Computed values

ScPt₂Pb in Fm3̄m | rMS-RPBEl | volume per atom: 18.7 A^3/atom